Calculated properties

triclinic Mn3Cr3W2O16 (P1, no. 1) was studied in r2SCAN+U, where its bulk modulus equals 126 GPa.
NbPdS2 (P63/mmc) was studied in r2SCAN meta-GGA, where its bulk modulus equals 114 GPa.